Calculated properties

substitutional Ge on an Ga site with added H near the amorphous HfO₂/amorphous InGaZnO₄ interface, in the amorphous InGaZnO₄, 2.9 Å away from interface 1 by r²SCAN (remark: one site in one model; not checked against measurements) => Eb(H) referenced to H interstitial 5.8 Å inside a-InGaZnO₄, bound > 0, EF = EV of a-InGaZnO₄ -0.51 eV, energy to release H to an interstitial site 5.8 Å into amorphous InGaZnO₄, Fermi level at mid-gap of amorphous InGaZnO₄ -0.51 eV, Eb(H) referenced to H interstitial 5.8 Å inside a-InGaZnO₄, bound > 0, EF = EC of a-InGaZnO₄ -0.51 eV
hydroxyl-terminated monoclinic HfO₂(-111) with 2.3 terminal and 2.3 bridged OH per nm², band of the skeletal bend at C bonded to Mo and O (mixed with the skeletal bend at Mo bonded to five C and O; skeletal bend at O bonded to C and Hf; the 4th highest in wavenumber of 4 such; one mode per cell) at the reacting site after the step Mo(CO)6 → Mo(CO)5* + CO, in-plane cell area of 1.3 nm² by r2SCAN+rVV10 (remark: the product may have lower forms) => fraction of the band's vibrational character from the assigned motion 35 %
Ba/Ta co-substituted Pca2₁ ZrO₂ (Ba on 6.25% of cation sites, Ta on 12.5% of cation sites), σ = 0, Zr₂₆Ta₄Ba₂O₆₄ SQS (one configuration), homogeneous P reversal through Pbcm, O anions traversing the metal planes by LDA (remark: the same calculation in r2SCAN+rVV10 missed its lab check; real films switch at far lower fields) => intrinsic coercive field from the maximum slope of the switching path, forward 14.1 MV/cm, intrinsic coercive field from the maximum slope of the switching path, backward 15.7 MV/cm
non-crystalline SiCN hydrogenated to 21 at.% H (cell formula Si₄₆N₃₂C₂₆H₂₈), reaction Si-H + H2 → Si-H + H2 of one molecule with one Si-H bond, for cleavage of one typical Si–H bond of length 1.49 Å, Si center bound to 1 H, 2 N and 1 C, departing H bound to 1 Si by r2SCAN+rVV10 (remark: the glass is a bond-switching model; other bonds change too; this glass's gap and easiest reactions may be those of defects) => ΔZPE‡ relative to the separated gas molecule and glass host 0.08 eV
adsorbate-free W(110), C atom (bonded to H, O and C, and to 2 W of the surface) of intact adsorbed benzaldehyde, adsorbate coverage of 0.88 per nm² by PBEsol ΔSCF on r2SCAN+rVV10 geometries (remark: not checked against measurements) => core-level C 1s binding-energy shift (relative to C bonded to H, O and C in gaseous benzaldehyde, after adding the adsorbate-free surface's work function) -2.14 eV
Ti₃AlC(001)/m-HfO₂(001)/Ti₃AlC(001) stack, O atom (bonded to 2 Hf at 2.01 to 2.02 Å and 1 Ti at 2.13 Å; 2.9 Å from the defect's centre; 2.1 Å into the monoclinic HfO2(001) from the electrode's outer plane) at interstitial C (0.5 Å outside the electrode's outer plane) in a stack by PBEsol ΔSCF on r2SCAN geometries (remark: atoms' shifts narrowly missed their lab check; one small model of the interface; the stack's own moments are left out) => ΔEB(O 1s) relative to the same atom in the defect-free system -0.18 eV, initial-state contribution to the O 1s core-level shift relative to the same atom without the defect -0.25 eV, screening part of the defect-induced O 1s core-level shift (same atom, with vs. without the defect) 0.07 eV
gaseous Ru(cod), name: (1,5-cyclooctadiene)ruthenium by binary-encounter-Bethe (BEB) theory on G0W0 levels//ωB97X-D3(BJ) (remark: not checked against measurements) => total electron impact ionisation cross-section at 50 eV 30.9 Å², total electron impact ionisation cross-section at 70 eV 31.9 Å², total electron impact ionisation cross-section at 100 eV 30.5 Å², total electron impact ionisation cross-section at 200 eV 23.8 Å², total electron impact ionisation cross-section at 500 eV 13.8 Å², total electron impact ionisation cross-section at 1000 eV 8.34 Å²
SiCl₄(ads) → SiCl₃(ads) + Cl(ads) on MoSi₂(112) (tetragonal, Si termination, Br precoverage 6.5 nm⁻²), in-plane cell area 1.24 nm² by harmonic transition-state theory on optB88-vdW//rev-vdW-DF2 (remark: the same calculation in rev-vdW-DF2 missed its lab check on clean surfaces' barriers; the surface itself rearranges; the layer has a lower arrangement that the search missed; the layer rearranges into a higher form than its reference, and a lower one may exist; may be too fast, as any rise to the separated fragments isn't counted) => decadic logarithm of the forward rate coefficient in s⁻¹ at 200 °C -7.5, decadic logarithm of the forward rate coefficient in s⁻¹ at 300 °C -4.2, decadic logarithm of the forward rate coefficient in s⁻¹ at 400 °C -1.8